{"formula": "Br-substituted cubic ZnS (F-43m) ([Br] = 8.0×10²⁰ cm⁻³, 3.12% of S sites)", "case": "neutral dopants in a periodic supercell, undoped r2SCAN lattice parameters, without SOC", "xc": "TASK on r2SCAN geometries", "remark": "the same calculation in HSE06 missed its lab check", "shift of the absorption onset to higher energy on filling the rigid bands of the undoped host with as many electrons [eV]": 0.983, "rigid-band conductivity effective mass of the pure host at the same free-electron density [m_e]": 0.488, "unscreened plasma frequency ħω_p (rigid-band model of the undoped host, same electron density) [eV]": 1.50}
{"formula": "cubic ZnS (F-43m) with Al on 3.12% of the Zn sites (8.0×10²⁰ cm⁻³)", "case": "periodic array of neutral dopants, at the undoped r2SCAN lattice, no spin-orbit coupling", "xc": "HSE06 on r2SCAN geometries", "remark": "this method missed its lab check", "shift of the absorption onset to higher energy on filling the rigid bands of the undoped host with as many electrons [eV]": 1.133, "rigid-band conductivity effective mass of the pure host at the same free-electron density [m_e]": 0.428, "unscreened plasma frequency ħω_p (rigid-band model of the undoped host, same electron density) [eV]": 1.60}
{"formula": "InSb (F-43m) with Zn replacing 3.12% of the In atoms (4.5×10²⁰ cm⁻³)", "case": "ordered doping with neutral centers, lattice parameters constrained to undoped r2SCAN+rVV10 values, excluding spin-orbit coupling", "xc": "TASK on r2SCAN geometries", "remark": "the same calculation in HSE06 missed its lab check", "Burstein–Moss shift of the undoped host at the same hole concentration in the rigid-band approximation [eV]": 0.407, "optical effective mass m*_opt (undoped host, rigid bands, same hole concentration) [m_e]": 0.362, "unscreened plasma frequency ħω_p (rigid-band model of the undoped host, same hole density) [eV]": 1.31}
{"formula": "ZnTe (F-43m) with I replacing 1.56% of the Te atoms (2.8×10²⁰ cm⁻³)", "case": "ordered doping with neutral centers, lattice parameters constrained to undoped r2SCAN+rVV10 values, excluding spin-orbit coupling", "xc": "r2SCAN meta-GGA", "remark": "the same calculation in HSE06 missed its lab check", "shift of the absorption onset to higher energy on filling the rigid bands of the undoped host with as many electrons [eV]": 0.534, "rigid-band conductivity effective mass of the pure host at the same free-electron density [m_e]": 0.232, "unscreened plasma frequency ħω_p (rigid-band model of the undoped host, same electron density) [eV]": 1.29}
{"formula": "CdTe (F-43m) with N replacing 1.56% of the Te atoms (2.3×10²⁰ cm⁻³)", "case": "ordered doping with neutral centers, lattice parameters constrained to undoped r2SCAN+rVV10 values, excluding spin-orbit coupling", "xc": "r2SCAN meta-GGA", "remark": "the same calculation in HSE06 missed its lab check", "shift of the absorption edge to higher energy [eV]": 0.031, "hole optical effective mass [m_e]": 0.626, "intraband plasma frequency [eV]": 0.705}
{"formula": "P-4m2 GaAlAs2 with 6.8×10²⁰ Zn atoms/cm³ occupying 6.25% of the Ga positions", "case": "ordered alloy, periodic dopants in charge state q = 0, undoped lattice parameters from r2SCAN, w/o SOC", "xc": "r2SCAN meta-GGA", "remark": "the same calculation in HSE06 missed its lab check", "Burstein–Moss shift of the undoped host at the same hole concentration in the rigid-band approximation [eV]": 0.266, "optical effective mass m*_opt (undoped host, rigid bands, same hole concentration) [m_e]": 0.484, "unscreened plasma frequency ħω_p (rigid-band model of the undoped host, same hole density) [eV]": 1.40}
{"formula": "GaSb (F-43m) with Ge on 3.12% of the Sb sites (5.5×10²⁰ cm⁻³)", "case": "periodic array of neutral dopants, at the undoped r2SCAN+rVV10 lattice, no spin-orbit coupling", "xc": "r2SCAN meta-GGA", "remark": "the same calculation in HSE06 missed its lab check", "Burstein–Moss shift of the undoped host at the same hole concentration in the rigid-band approximation [eV]": 0.487, "optical effective mass m*_opt (undoped host, rigid bands, same hole concentration) [m_e]": 0.320, "unscreened plasma frequency ħω_p (rigid-band model of the undoped host, same hole density) [eV]": 1.54}
{"formula": "InN (hexagonal, P63mc) with 6.25% S occupancy on the N site (2.0×10²¹ cm⁻³)", "case": "neutral dopants in a periodic supercell, undoped r2SCAN lattice parameters, without SOC", "xc": "r2SCAN meta-GGA", "remark": "the same calculation in HSE06 missed its lab check", "absorption-edge blueshift for the pristine host with as many added electrons and a uniform compensating background [eV]": 2.300, "optical effective mass of the undoped host with the same number of electrons added in a jellium background [m_e]": 0.577, "unscreened plasma energy ħω_p of the undoped host at the same electron density in jellium [eV]": 2.19}